Simulation summary

Q: What does PET-OMat-S (machine-learned potential) give for orthorhombic NaHg2GaS4 (Ama2, No. 40)?
A: The aggregate shear-wave velocity V_S is 1.547 km/s and the Debye temperature (elastic) is 176.6 K.

Q: What does DFT (r2SCAN) give for HfZr5C3N3 (Cm)?
A: The cell volume per atom is 12.5 Å^3/atom.

Task: estimate the evGW0@r2SCAN result for Ba2TeSe (P4/mmm).
Answer: calculated band-gap energy 2.17 eV

Q: What does DFT-PBEsol give for hexagonal Ta2IrAl3 (P63/mmc, No. 194)?
A: The ΔE_f is -0.57 eV per atom.

Q: What does DFT-PBEsol give for tetragonal Cs2GeBr4 (I4/mmm, No. 139)?
A: The cell volume per atom is 37.9 Å^3/atom.

Q: What does hybrid DFT (HSE06) give for Cu2ZnSiSSe3 (Cc)?
A: The calculated band-gap energy is 1.70 eV.

Task: estimate the HISS result for tetragonal Hf2FeCu (P4/mmm, No. 123).
Answer: calculated band-gap energy 0.00 eV

Task: estimate the DFT (LDA) result for rhombohedral In2CoNiSn2 (R3m, No. 160).
Answer: density of electronic states g(E) within roughly 0.2 eV on either side of the Fermi level 0.593 states/eV per atom

Task: estimate the DFT (LDA) result for tetragonal GeSnSTe (P4/mmm, No. 123) (P = 6 GPa).
Answer: calculated band-gap energy 0.00 eV

Q: What does DFT-PBEsol give for Ba2AlSnP (P21/m)?
A: The cell volume per atom is 33.7 Å^3/atom.

Q: What does r2SCAN+D3(BJ)-ATM+SOC give for orthorhombic Ba3GaAlSn2 (Imm2, No. 44)?
A: The cell volume per atom is 35.0 Å^3/atom.

Task: estimate the PET-MAD-S 1.6 (machine-learned potential) result for Ba2MgF6 (I4/mmm) (remark: without LO-TO splitting).
Answer: top zone-centre optical mode 557 cm^-1

Q: What does DFT-PBEsol give for CaSF6 (C2/m)?
A: The cell volume per atom is 15.6 Å^3/atom.

Task: estimate the DFT (r2SCAN) result for trigonal MgInVCl6 (P312, No. 149).
Answer: a-axis length 6.379 Å, lattice parameter c 6.524 Å, volumetric mass density 2.909 g cm⁻³ and avg. NN distance r_NN 2.485 Å

Q: What does SevenNet-0 (machine-learned potential) give for orthorhombic RuCo7 (Pmmm, No. 47)?
A: The lowest zone-center optical phonon frequency (negative if imaginary) is 75.82 cm^-1.

Task: estimate the PET-MAD-S 1.6+D3(BJ) (machine-learned potential) result for ScSeCl7 (P1).
Answer: compression modulus 11 GPa

Task: estimate the DFT (r2SCAN) result for tetragonal MgCdZn2Se4 (I-42m, No. 121) (remark: without LO-TO splitting).
Answer: top zone-centre optical mode 305 cm^-1

Q: What does r2SCAN+rVV10 give for C16Co3CrNO14 (P21/m) (at 2 GPa) (remark: doubtful)?
A: The hole effective mass (harmonic mean over directions) is 7.017 m₀.

Q: What does BEEF-vdW give for tetragonal Ru2Mo2Si3Ge (P4mm, No. 99) (lattice fixed to that of Co2Mo2Si3Ge) (remark: doubtful)?
A: The density of electronic states g(E) within roughly 0.2 eV on either side of the Fermi level is 0.611 states/eV per atom.

Q: What does DFT (r2SCAN) give for monoclinic Pb2SnZnTe4 (C2/m, No. 12)?
A: The calculated band-gap energy is 0.00 eV.

Q: What does PET-OMAD-S+D3(BJ) (machine-learned potential) give for monoclinic C7H5P (Pc, No. 7) (remark: doubtful: it relaxed to a cell whose proportions differ from the given one's by over 8%)?
A: The ΔE_f is 0.30 eV per atom.

Task: estimate the GLLB-SC result for rhombohedral Sc2CF2 (R-3m, No. 166) (+2.25% [11-20]/[0001] shear strain).
Answer: calculated minimum direct band gap 2.578 eV

Q: What does DFT (LDA) give for Te2O2SeS (Pm) (+2% biaxial strain in the (001) plane)?
A: The electron band mass is 0.27 m₀.

Task: estimate the PBEsol+D3(BJ) result for rhombohedral C5N4 (R3c, No. 161) (P = 2 GPa).
Answer: cell volume per atom 11.9 Å^3/atom

Task: estimate the DFT (r2SCAN) result for CrPt9Ag2 (P4/mmm) (spins ferromagnetic) (remark: doubtful).
Answer: ΔE_f -0.11 eV per atom

Task: estimate the PET-OMat-S (machine-learned potential) result for monoclinic Cu4Ni2SiGeO10 (Cm, No. 8) (+0.75% strain applied along the [001] axis).
Answer: cell volume per atom 11.9 Å^3/atom

Task: estimate the r2SCAN+rVV10 result for tetragonal ScTa2Ga4 (I4/mmm, No. 139).
Answer: calculated band-gap energy 0.00 eV

Q: What does DFT (LDA) give for tetragonal Pb3HgTe4 (P4/mmm, No. 123) (P = 8 GPa)?
A: The reflectance (589 nm) is 70.26 %, the k (589 nm) is 5.373, the refractive index at 193 nm is 1.355 and the k (193 nm) is 1.842.

Q: What does DFT (LDA) give for rhombohedral ZrMoCN (R3m, No. 160) (P = 12 GPa)?
A: The density of electronic states g(E) within roughly 0.2 eV on either side of the Fermi level is 0.356 states/eV per atom and the average electron speed at the Fermi level is 5.197 10⁵ m/s.

Task: estimate the DFT-PBEsol result for tetragonal CdAc2O4 (I4/mmm, No. 139) (lattice fixed to that of MgAc2O4).
Answer: calculated band-gap energy 0.00 eV

Task: estimate the DFT (LDA) result for tetragonal Sr5Ag (P4/mmm, No. 123) (biaxially strained by +1% in the (100) plane).
Answer: density of electronic states g(E) within roughly 0.2 eV on either side of the Fermi level 0.755 states/eV per atom, strain-induced change in total energy 1.409 meV per atom and mean biaxial stress (tension positive) 0.555 GPa

Q: What does DFT (LDA) give for tetragonal In3AlAs2Sb2 (P-4m2, No. 115) (+1.2% strain applied along the [100] axis)?
A: The calculated band-gap energy is 0.00 eV.